DFT results

[the Boltzmann equation for a metal (on r2SCAN's electron-phonon coupling, with PBEsol's spin-orbit correction)] intermetallic HfRe in Pm-3m, #221: electron mean free path λ at 300 K (r2SCAN, with any SOC correction) = 12.4 nm, ρph(300 K) from r2SCAN with any SOC correction = 6.41 micro-ohm cm, electrical resistivity of a square nanowire 8 nm wide at 300 K (r2SCAN, with any SOC correction) = 15.6 micro-ohm cm, Drude relaxation time at 300 K = 13.89 fs, resistivity anisotropy ρ_max/ρ_min (r2SCAN, with any spin-orbit correction) = 1.00, r2SCAN electron-phonon resistivity at 300 K in the lowest-resistivity direction, including any SOC correction = 6.41 micro-ohm cm
[r2SCANh] copper iron oxide (CuFeO3) in R-3, #148: largest atomic magnetic moment = 3.82 μ_B, spontaneous magnetization = 0.73 T
[r2SCAN] Na4Si23 in Pm-3n: fraction of the positive contribution to thermal expansion canceled by modes with negative Grüneisen parameters at 300 K (r2SCAN) = 5 %, mean linear thermal expansion coefficient at 300 K within the full quasi-harmonic approximation (r2SCAN) = 9.0 ppm/K; vs lab value: linear thermal expansion coefficient = 20 10⁻⁶/K (type I clathrate, 298 K)
[r2SCAN] intermetallic GdAg4Cd in F-43m, #216: largest atomic magnetic moment = 7.18 μ_B, spontaneous magnetization = 0.00 T, modulus of the electron spin polarization P(EF) = 0.00 %, min(E_non-FM) − EFM = -21 meV per magnetic atom
[r2SCAN] SrBi2O6 in P-31m: density = 6.91 g/cm^3, energy above the lowest-energy combination of other phases = 22 meV per atom, cohesive energy of the solid = 4.06 eV per atom
[r2SCAN] rock-salt strontium polonide: electronic part of the relative permittivity at the r²SCAN level = 6.10
[vdW-DF-cx] InGeSe in R-3m, #166: volume per atom = 27 Å³/atom
[Boltzmann equation in r2SCAN] lanthanum iridium oxide (La6IrO12) in R-3, #148: relative coherence contribution to the lattice thermal conductivity at 300 K (BTE, r2SCAN) = 9.36 %, average phonon broadening relative to mode frequency at 300 K from the BTE with the r2SCAN functional = 2.47 %
[r2SCAN+rVV10] SrAg2GeTe4 in I222, #23: bulk elastic modulus = 34 GPa
[HSE06+D3] ordered BeTe0.5Se0.5 in I-42d, #122: net magnetization = 0.0 μ_B/atom
[r2SCAN+U] WO2F in C2/c, #15: density = 6.59 g/cm^3, energy above the lowest-energy combination of other phases = 60 meV per atom
[r2SCAN] Hf2PdAu3 in P4mm: formation energy = -0.7 eV per atom
[r2SCAN+rVV10] SnSb2Te3 in P3m1, #156: formation energy = -0.2 eV per atom
[r2SCAN] Cu2ZnSiTe2S2 in C2, #5: net magnetization = 0.0 μ_B/atom
[r2SCAN] U2NiGe2 in C2/m: net magnetization = 0.0 μ_B/atom
[r2SCAN's bands fitted to HSE06's (with spin-orbit coupling)] kawazulite (Bi2Te2Se), temperature: 300, bands: hse06, carriers: holes, doping: 19: Eg used (HSE06+SOC) = 0.21 eV
[HSEsol] potassium copper antimonide (K2CuSb) in Cmcm, #63: volume per atom = 32 Å³/atom
[r2SCAN, from the optical spectrum] D03 Fe3Ga in Fm-3m, #225: ωp,intra = 6.48 eV
[r2SCAN+D4] ordered SbTe0.5S2.5 in Cmcm, #63: calculated minimum direct band gap = 0.59 eV
[r2SCAN+rVV10] tetragonal magnesium cobalt hydride: density = 2.96 g/cm^3, energy above the lowest-energy combination of other phases = -60 meV per atom, cohesive energy of the solid = 2.85 eV per atom; vs lab value: density = 2.882 g/cm³
[r2SCAN+rVV10] CuMgGaTe3 in Cm: bulk elastic modulus = 49 GPa
[AMSET (on r2SCAN's bands)] ordered Mg0.25Zn0.75Te in I-42m, #121: electron mobility in the photodiode = 439.7 cm2/V·s, hole mobility in the photodiode = 59.8 cm2/V·s
[r2SCAN] byströmite (magnesium antimonate): density = 5.99 g/cm^3, energy above the lowest-energy combination of other phases = -139 meV per atom, cohesive energy of the solid = 4.60 eV per atom; vs lab value: density = 5.99 g/cm³ (byströmite, calculated from X-ray cell)
[PBEsol] SrSb3O6(11-23) surface in R-3, #148: surface energy γ = 0.0 J/m2